At the RPBE level, RuSi (Pm-3m) (relaxed [100] tensile loading at a fixed hydrostatic pressure of −2 GPa, stress and strain measured from equilibrium at that pressure) shows a true tensile stress (at 1% tensile strain) of 4.01 GPa, a true tensile stress (at 2.5% tensile strain) of 9.54 GPa, a true tensile stress (at 5% tensile strain) of 17.7 GPa and a true tensile stress (at 7.5% tensile strain) of 23.3 GPa.